Calculated properties

## hydroxyl-covered monoclinic HfO$_2$($\bar{1}$11) with OH densities of 2.3 nm⁻² (terminal) and 2.3 nm⁻² (bridging), surface Hf atom (bonded to 6 O, and to Cl of the adsorbate; 1.6 Å below the adsorbate-free surface's top heavy atom) beside intact adsorbed MoO2Cl2, θ = 0.76 nm⁻²
r2SCAN on r2SCAN+rVV10 geometries results
Bader effective charge of hafnium in the ground state: 2.64 e
Bader charge on Hf in the core-hole state, including the charge of the hole: 2.77 e